Computed values

Task: estimate the r2SCAN result for Ba at the Zr position in zircon-type ZrSiO₄.
Answer: Bader charge on Ba for defect charge state q = -2 1.58 e